r²SCAN run on Au2InBS4 in I-4 finished: formation energy = -0.3 eV per atom
PBEsol run on NaAl2S3I in Cm, (001) biaxial strain, ε = -1.5% finished: static dielectric constant = 7
OFR2 run on ordered Sn0.5Si0.5O2 in Cmmm finished: computed smallest direct gap = 2.232 eV
PBEsol run on Ca4As2HBr in R-3m finished: static dielectric constant = 22
PET-OMat-S (machine-learned potential) run on Co6ZnGaPb4 in P6/mmm finished: shear modulus (Hill average) = 15.79 GPa, Young's modulus (Hill average) = 44.84 GPa, elastic constant C11 = 127.3 GPa, elastic constant C12 = 125.6 GPa, elastic constant C13 = 45.71 GPa, elastic constant C33 = 153.6 GPa
HSE06 run on VMoC in P31m (remark: doubtful: it includes the strain energy of another functional's geometry) finished: formation energy = -0.4 eV per atom
rVV10 run on Bi3SbSe2Te4 in R3m finished: lowest optical phonon at the zone centre (negative if imaginary) = 18.61 cm⁻¹
PET-OMat-S (machine-learned potential) run on Pt3Sn2Pb in R32 finished: shear modulus (Hill average) = 28.24 GPa, Young's modulus (Hill average) = 77.65 GPa, elastic constant C11 = 122.5 GPa, elastic constant C12 = 96.76 GPa, elastic constant C13 = 68.05 GPa, elastic constant C33 = 238.7 GPa
r²SCAN run on GdLaON in P2/m finished: formation energy = -2.4 eV per atom
rev-vdW-DF2 run on Ca2BiSb2 in Immm, (100) biaxial strain, ε = +1.2% finished: lowest optical phonon at the zone centre (negative if imaginary) = 45.16 cm⁻¹
TASK run on KTaF6 in R-3m, same cell size and shape as TlTaF6 finished: computed smallest direct gap = 7.818 eV
HSE06 run on RbBrF in I4/mmm, on the lattice of RbIF finished: lowest optical phonon at the zone centre (negative if imaginary) = -43.39 cm⁻¹